Calculated properties

tetragonal In8RhCa2 (space group P4/mmm) by r2SCAN → Ca 3d contribution to N(EF) in states per eV per Ca atom 0.37, Rh 4d contribution to N(EF) in states per eV per Rh atom 0.35, In 5s contribution to N(EF) in states per eV per In atom 0.073, In 5p contribution to N(EF) in states per eV per In atom 0.28
NiPtGe2 (space group P21/m) by r2SCAN → Ni 3d contribution to N(EF) in states per eV per Ni atom 0.57, Pt 5d contribution to N(EF) in states per eV per Pt atom 0.21, Ge 4s contribution to N(EF) in states per eV per Ge atom 0.083, Ge 4p contribution to N(EF) in states per eV per Ge atom 0.25
cubic Ni16Mn6P7 (space group Fm-3m) by r2SCAN → Mn 3d contribution to N(EF) in states per eV per Mn atom 0.18, Ni 3d contribution to N(EF) in states per eV per Ni atom 0.24, P 3p contribution to N(EF) in states per eV per P atom 0.12
tetragonal Al2CoMn (space group P4/mmm) by r2SCAN → Mn 3d contribution to N(EF) in states per eV per Mn atom 0.66, Co 3d contribution to N(EF) in states per eV per Co atom 0.35, Al 3p contribution to N(EF) in states per eV per Al atom 0.11